Computed values

1. Ga3Pd2Ca (space group P6/mmm, hexagonal), zinc dopant on a gallium site, substitution level 1/18: PET-OMAD-S (machine-learned potential) substitution energy 0.20 eV
2. Ni5Pt6Si (space group C2/m, monoclinic), iron dopant on a nickel site (site 3 of 3), substitution level 1/15: GGA-PBEsol (remark: doubtful) substitution energy -0.27 eV